Calculated properties

Task: estimate the r²SCAN result for Ti at the (21-31) twin boundary in hcp Ru (1.07 solute atoms per nm²) (remark: this method missed its lab check).
Answer: segregation energy from its most stable site in bulk Ru (negative if bound) (most stable site) -0.50 eV